Computed values

RbKTa2O6 (space group R3m) was studied in a fit to the RPA's screening (on r2SCAN's bands), where its screening parameter μ equals 1.41 Å⁻¹. Within a fit to the RPA's screening (on r2SCAN's bands), Cl$_{3}$Cs$_{2}$GeI (space group Pnma, orthorhombic) is found to have a screening parameter μ of 1.15 Å⁻¹. Na3Li3As2 (space group Cmce) was studied in a fit to the RPA's screening (on r2SCAN's bands), where its screening parameter μ equals 1.04 Å⁻¹. Within a fit to the RPA's screening (on r2SCAN's bands), MgN$_{2}$Ti (space group I-42d, tetragonal) is found to have a screening parameter μ of 1.36 Å⁻¹.